DFT results

Task: estimate the SG4 result for TiRhCu2 in P4/mmm.
Answer: formation energy per atom -0.3 eV/atom

Q: What does PBEsol give for orthorhombic Sr₂BiSb₂ in Immm?
A: The formation energy per atom is -0.8 eV/atom.

Q: What does SOGGA give for monoclinic K₂AcLaO₄ in P2/m?
A: The volume per atom is 19 Å³/atom.

Task: estimate the MACE-MPA-0 (machine-learned potential) result for orthorhombic InAlAsSb in P222₁ (remark: without LO-TO splitting).
Answer: ω_max(Γ) 300 cm^-1

Task: estimate the LDA result for monoclinic NbAl₇ in P2/m (remark: doubtful).
Answer: density of states within about 0.2 eV of the Fermi energy 0.493 states/eV per atom

Q: What does SCAN+rVV10 give for CdZn2SeTe2 in P2 (+2.4% uniaxial strain along [010], other dimensions held)?
A: The E(ε) − E(0) is 3.823 meV per atom and the σ (uniaxial, tension positive) is 2.162 GPa.

Q: What does PBEsol give for monoclinic Ag₃Cd₂BiO₆ in C2/m (remark: without LO-TO splitting)?
A: The ω_max(Γ) is 556 cm^-1.

Q: What does PET-OMat-S (machine-learned potential) give for orthorhombic HfZrSi in Ima2?
A: The wavenumber of the lowest-lying optical phonon at the Brillouin zone centre (negative if imaginary) is 103.7 cm^-1.

Task: estimate the LDA result for rhombohedral Ga₂Al₂BSb₅ in R3m (remark: doubtful: it includes the strain energy of another functional's geometry).
Answer: formation energy per atom 0.1 eV/atom

Q: What does PBEsol give for KLa2NbO6 in C2/m (-1.5% biaxial strain in the (010) plane)?
A: The wavenumber of the lowest-lying optical phonon at the Brillouin zone centre (negative if imaginary) is 96.71 cm^-1.

Task: estimate the r²SCAN result for CsRbCa2Sb2 in P4mm.
Answer: unit cell dimension a 5.423 Å, c-axis length 8.667 Å, crystal density 3.531 g/cm^3, nearest-neighbor distance averaged over all atoms 3.401 Å and average distance between Rb and its 14 nearest neighbours 4.266 Å

Task: estimate the HSE06 result for CdO in Fm-3m.
Answer: calculated min. direct gap 2.147 eV
In the lab, it shows a smallest direct gap of 2.29 eV (polycrystal, optical, degenerate n-type, annealed at 1000 C, Burstein shifted, photocurrent spectroscopy).

Task: estimate the PET-OMAD-S (machine-learned potential) result for orthorhombic ScInN₂ in Pmmn (2 GPa).
Answer: volume per atom 12 Å³/atom

Q: What does r²SCAN give for monoclinic LaY₃O₆ in Cm?
A: The average distance between La and its 7 nearest neighbours is 2.491 Å and the average distance between Y and its 7 nearest neighbours is 2.400 Å.

Q: What does PET-OMAD-S (machine-learned potential) give for cubic NbTiMo₂ in F-43m (remark: without LO-TO splitting)?
A: The ω_max(Γ) is 278 cm^-1.

Q: What does PBEsol+D3 give for Zn4S3Te in P-4m2?
A: The formation energy per atom is -0.7 eV/atom.